First-principles data

When AuF$_{3}$ (P6$_{1}$22) is calculated with r2SCAN+rVV10, the mean Bader basin volume (Au) is 16.6 Å³ and the mean Bader basin volume (F) is 14.2 Å³.